DFT results

Task: estimate the r²SCAN+rVV10 result for tetragonal (P42/nmc) HfO2 with Y on 6.25% of the cation sites and H on 3.12% of the anion sites (stress-free, one quasi-random Hf30Y2O62H2 cell).
Answer: mean BEC of Y 3.91 e, mean BEC of Hf 5.25 e, mean BEC of O -2.64 e and mean BEC of H -0.95 e